crystal & symmetry & theory & remark & formation enthalpy [eV per atom] \\
\hline
Co$_3$Pd$_4$Ni & P$\bar{6}$m2 & MACE-MPA-0 (machine-learned potential) & - & 0.1 \\
Ag$_3$Pd$_3$Cd$_2$ & Fmmm & MS2 & doubtful: it includes the strain energy of another functional's geometry & -0.2 \\
RaI2Br2 & P1 & MS2 & doubtful: it includes the strain energy of another functional's geometry & -1.4 \\
AgZnGa & P3m1 & PET-OMat-S (machine-learned potential) & - & 0.0 \\
Sc$_2$GaAlAs$_4$ & Amm2 & DFT-r2SCAN & - & -0.7 \\
yttrium(III) phosphate (YPO$_4$) & P6$_2$22 & MACE-MPA-0 (machine-learned potential) & - & -3.0 \\
Hf$_5$NbRh$_4$ & P4/mmm & DFT-PBEsol & - & -0.7 \\
Bi2Sb2S3Te3 & Pm & HSE06+D3(BJ) & doubtful: it includes the strain energy of another functional's geometry & -0.2 \\
AuAlS$_2$ & P4$_2$/m & DFT-r2SCAN & - & -0.8 \\
Cu$_{11}$Al & P$\bar{6}$2m & DFT-HSE06 & doubtful: it includes the strain energy of another functional's geometry & -0.1 \\
Li2In4Bi2SeS3 & C2 & DFT-HSE06 & - & -0.6 \\
Sc2Co2Si & C2/c & MACE-MPA-0 (machine-learned potential) & - & -0.6 \\
NiPt$_2$Ag$_5$ & Cmmm & DFT-PBEsol & - & 0.1 \\
TaRuO4 & I41md & DFT-PBEsol & doubtful & -2.0 \\
Ti2TaSn & P4/mmm & DFT-r2SCAN & - & -0.3 \\
ScPtNiSn & F$\bar{4}$3m & DFT-PBEsol & - & -0.8 \\